DFT results

* SiH3N(CH3)2_ads on molybdenum (321): optB88-vdW//rev-vdW-DF2 (remark: the same calculation in rev-vdW-DF2 missed its lab check; some starts fell apart, so it may be short-lived) chemisorption or physisorption energy (negative if bound) -2.79 eV, reaction energy of formation from gaseous CH4, NH3, SiH4 and H2 -1.21 eV
* the Σ13 (31-40)[0001] symmetric tilt grain boundary in hcp Ti: RPBE (remark: the same calculation in r2SCAN missed its lab check; a lower structure may exist; the boundary is a wide layer; the boundary was relaxed in a higher electronic state) interfacial energy of the grain boundary 0.562 J m-2
* Ru single atom on defective free-standing 1H-WS2 monolayer with one missing W atom: RPBE on r2SCAN+rVV10 geometries (remark: not checked against measurements; leaving the opening costs more) through-sheet diffusion barrier from the deepest site 4.78 eV
* In-Ga-Zn oxide (amorphous, 1:2:1 metal atomic ratio), O atom (bonded to 1 In, 2 Ga and 1 Zn; 3.17 Å from the defect) at interstitial H (charge -1; as a hydroxyl; nearest metals Zn at 2.3 Å, Ga at 2.4 Å, Zn at 2.9 Å, In at 2.9 Å and Ga at 3.0 Å): LAK on r2SCAN geometries (remark: such values missed their lab check; a learned potential made the glass; metals trap two of the electrons, and in HSE06 such forms are almost never as stable as charge +1; includes a lasting rearrangement of the glass) ¹⁷O quadrupole coupling constant (C_Q) -3.08 MHz
* Cl substituting for Si at the coincidence interface of tetragonal MoSi2(110) with β-Si3N4(0001), Γ = 1/0.53 atoms/nm², 3:1 interface supercell, twisted by 29.9°, Si3N4 lattice strained 3.1% and 2.8%: RPBE (remark: not checked against measurements; an idealized interface, with no sites tried inside the Si3N4) solute segregation energy to the energetically preferred site from a substitutional site in bulk MoSi2 (negative if bound) -2.93 eV
* gas-phase dissociative attachment (e + YCl2(NCO) → NCO⁻ + YCl2): PBE0-D3(BJ)//ωB97X-D3(BJ) (remark: not checked against measurements) thermochemical threshold Eth(0 K) 1.83 eV
* fluorinated anatase TiO2(101), with 10.3 F per nm², reaction Ti(CH3)2* + F* + CH4(g) → Ti(CH3)3* + HF(g) at a top Ti atom (originally bonded to 4 O and 2 F), 1.16 nm² cell: rev-vdW-DF2//r2SCAN+rVV10 (remark: not checked against measurements; a state may be metastable) reaction energy of the ligand's uptake 3.67 eV
* uncovered (110) face of tungsten, Ta atom (in Cl4Ta; bonded to 4 Cl, and to 4 W of the surface) of reacted TaCl5 (split into Cl4Ta (on W) and Cl (on W)), areal coverage of 0.88 per square nanometer: r2SCAN ΔSCF on r2SCAN+rVV10 geometries (remark: its lab check passed, but had no case like this; its calibration, in a metal, may not carry over; other products may be lower; less sure for a transition metal in a compound) Ta 4f7/2 core-level binding energy relative to EF (calibrated against one experimental peak) 23.70 eV
* monoclinic HfO2(010) between TiN(001) electrodes, model's 23 Ti atoms bonded to five N and one O in the electrode in a stack: PBEsol on r2SCAN geometries (remark: atoms' shifts narrowly missed their lab check; one small model of the interface; the stack has a lower, rebuilt form) mean initial-state Ti 2p binding energy shift relative to the electrode-interior average 0.13 eV, minimum initial-state contribution to the Ti 2p binding-energy shift, measured from the mean line inside the electrode 0.00 eV, highest titanium 2p core-level binding-energy shift (initial state) from the average over the interior of the electrode 0.49 eV
* a-InGaZnO4 (low density, 4.75 g/cc), In atom (neighbours O at 2.05, 2.06, 2.10 and 2.11 Å; nearest metal Zn at 3.07 Å; 2.53 Å from the defect) at an O vacancy (charge +2; the missing O was bonded to 1 In, 1 Ga and 1 Zn; nearest metals Ga at 2.1 Å, In at 2.5 Å, Zn at 2.5 Å, In at 3.3 Å and Ga at 3.4 Å): r2SCAN ΔSCF (remark: not checked against measurements; a learned potential made the glass; without the cell's charged background, about 0.2 eV higher per unit of positive charge) XPS chemical shift ΔEb of the In 3d level relative to its mean in the defect-free film 0.81 eV
* Zr on Mo's site in free-standing monolayer 2H-MoS2: rev-vdW-DF2 (remark: such values missed their lab check) (0/1+) defect level above the top of the valence band -0.24 eV, (0/1+) defect level below the bottom of the conduction band 1.97 eV, CTL (+1/0) w.r.t. vacuum -6.40 eV, (1-/0) defect level above the top of the valence band 0.65 eV, (1-/0) defect level below the bottom of the conduction band 1.08 eV, CTL (0/-1) w.r.t. vacuum -5.51 eV
* anatase-type TiO2 doped with 2 Ti-site Sc and 2 O-site F per 8 formula units, lowest in energy of the arrangements tried, relaxed to σij = 0, C2/m space group: DFT-PBEsol (remark: not checked against measurements) lowest non-acoustic phonon frequency at the gamma point (24-atom cell, LO-TO splitting omitted) 55 cm-1, maximum zone-center optical frequency ω_max for the 24-atom cell excluding LO-TO splitting 812 cm-1